At the r2SCAN+rVV10 shifted to the HSE06 gap level, monoclinic C<sub>15</sub>H<sub>14</sub>INO [P2<sub>1</sub>] shows an onset of direct absorption at 1 per μm of 3.51 eV, a calculated onset above band gap of 0.02 eV, an onset of direct absorption at 10 per μm of 3.56 eV, a direct absorption at 589 nm of 0.00 per μm and an efficiency of an ideal solar cell 0.5 μm thick by direct absorption of 1.2 %.
At the r2SCAN level, orthorhombic Ag1 Au2 La1 [Pmmn] shows a resistivity times mean free path along worst axis of 29.0 ×10⁻¹⁶ Ω m².
At the r2SCAN+rVV10 level, monoclinic Ag2 K3 Na1 P2 [Pm] shows a calculated band gap of 1.28 eV.
According to r2SCAN+rVV10, triclinic C<sub>19</sub>H<sub>18</sub>N<sub>2</sub> [P-1] has an electron mass (at 11° from [11−1]) of 9.6 m_e and an electron mass (at 24° from the normal to the bc plane) of 46 m_e.
At the r2SCAN level, monoclinic Mo1 Ta6 W3 [P2<sub>1</sub>/m] shows a calculated band gap of 0.00 eV.
According to r2SCAN, orthorhombic Ag2 Au1 Sr3 [Cmmm] has a width of hyperbolic range of 0.00 eV and a mean interband ε2 from 800 to 2500 nm of 4.2.
At the r2SCAN level, orthorhombic Al1 Fe5 [Cmmm] shows an electrons per atom (filled shells, Fe 3d) of 6.8, a band centre from the Fermi level (filled shells, Fe 3d) of -2.55 eV, an electrons per atom (filled shells, Al 3p) of 2.7 and a band centre from the Fermi level (filled shells, Al 3p) of -3.88 eV.
At the r2SCAN level, Mg3Ir5Si2 [P4/mbm] shows a width of hyperbolic range of 0.00 eV and a mean interband ε2 from 800 to 2500 nm of 40.